First-principles data

Compound & System & Theory & Remark & Result \\
\hline
slab model of the orthorhombic Pca21 HfO2 (001) surface (free-standing, 6 cation layers) & polar direction c, O → 2 F exchanges at a density of 2 per 26 Å² per surface, face signs follow the as-cut polarization & HSE06 on r²SCAN+rVV10 geometries & not checked against measurements; the film left that phase as it relaxed, and what it became depends on the search; the k-mesh can miss a band edge & ionization potential (IP) on the positive-polarization side 8.53 eV; IP (P⁻ surface) 8.54 eV; EA (positive polar face) 2.72 eV; electron affinity χ of the negatively poled surface 2.72 eV; computed energy gap (counting any surface states) 5.8 eV \\
isolated slab with 6 metal-atom layers built from bulk antipolar Pbca ZrO2 in the (100) orientation & 1 adsorbed NH3 per face per 27 Å² surface unit cell, indices based on a 10.1 × 5.3 × 5.1 Å unit cell & r²SCAN+rVV10 & not checked against measurements; sensitive to the arrangement of H; the k-mesh can miss a band edge & mean IE of the two faces 5.49 eV; mean of the top- and bottom-surface EAs 1.31 eV; computed energy gap (counting any surface states) 4.2 eV \\
slab model of the orthorhombic Pca21 Hf0.5Zr0.5O2 (101) surface (free-standing, 6 cation layers) & spontaneous polarization along c, Hf/Zr/Hf/Zr plane sequence, bare slab & one-shot HSE06 on r²SCAN+rVV10 orbitals and geometries & not checked against measurements; the k-mesh can miss a band edge & ionization potential (IP) on the positive-polarization side 6.74 eV; IP (P⁻ surface) 7.65 eV; EA (positive polar face) 1.83 eV; electron affinity χ of the negatively poled surface 2.73 eV; computed energy gap (counting any surface states) 4.9 eV \\